Calculated properties

| formula | space group | system | method | remark | result |
|---|---|---|---|---|---|
| half-Heusler NbCoSb | - | - | r²SCAN | - | bulk modulus 168 GPa |
| Co1 Li3 Mn4 Ni4 Si4 | No. 215 | - | r²SCAN | - | bulk modulus 145 GPa |
| Ag2MgGeSe4 | I-42m | - | HSE | - | formation energy -0.6 eV per atom |
| K1 Mg1 O12 Pb2 V3 Zn1 | No. 88 | temperature: 300 | r²SCAN+U | - | lattice thermal conductivity along c at 300 K by the Boltzmann equation in r2SCAN+U 0.84 W/(m K) |
| TmHO | F-43m | - | r²SCAN | 4f moments left out | magnetic moment 0.0 μB per atom |
| Ca2 O7 Ru2 | No. 46 | - | HSE06, on the structure from r²SCAN | - | electronic permittivity 7.44 |
| (111)-oriented B4 Mo1 Tc1 surface | No. 59 | - | r²SCAN | - | work function 4.8 eV |
| Cd4 S1 Te3 | No. 156 | - | HSE | - | calculated least direct gap 1.10 eV |
| Hf2 K1 S6 Sb1 | No. 162 | - | r²SCAN+rVV10 | - | formation energy -1.4 eV per atom |
| FeF4 | I41md | (110) surface | r²SCAN | - | surface energy 0.2 J/m² |
| Cu1 F4 Li1 | No. 14 | - | HSE | - | calculated band gap 3.2 eV |
| (041)-oriented N1 V3 surface | No. 36 | - | r²SCAN | - | surface energy 2.5 J/m² |
| B6 Ba4 Be2 Cl2 I1 Na1 O18 Zr2 | No. 102 | - | r²SCAN | - | density 4.12 g/cm³; energy above competing phases 83 meV/atom; cohesive energy 6.26 eV/atom |
| Be5 Pd2 Te8 Zn1 | No. 115 | temperature: 300 | Boltzmann equation in PET-MAD, on a structure that the potential relaxed and DFT didn't | - | mean lattice thermal conductivity at 300 K by the Boltzmann equation in a learned potential 12.35 W/(m K); lattice thermal conductivity in its best direction at 300 K by the Boltzmann equation in a learned potential 16.38 W/(m K); lattice thermal conductivity in its worst direction at 300 K by the Boltzmann equation in a learned potential 4.30 W/(m K); ratio of the best direction's lattice thermal conductivity to the worst's at 300 K by the Boltzmann equation in a learned potential 3.81; mean lattice thermal conductivity with one isotope of each element at 300 K by the Boltzmann equation in a learned potential 13.85 W/(m K); mean width of the phonons, as a share of their frequency, at 300 K by the Boltzmann equation in a learned potential 0.53 % |
| Ba1 Hf1 Te3 | No. 62 | - | r²SCAN+rVV10 | - | formation energy -1.4 eV per atom |
| Sc6C2O2N | C2/m | - | GGA-PBEsol | - | density 4.05 g/cm³; energy above competing phases 8 meV/atom; states at Fermi level 0.22 per eV per atom |